- bismuth triselenide, antimony-for-selenium substitution (Sb(Se)) (3-fold site) in a sheet, 4.76% Sb: PBE+D4 (remark: doubtful) work function 5.59 eV